Computed values

an isolated system of one neutral tantalum atom and one neutral lead atom (most stable electronic state found within the spin-unrestricted approach) was studied in scalar-relativistic ωB97M-V (remark: unlike r2SCAN's), where its number of excess majority-spin electrons at a distance of 1.6 Å equals 1.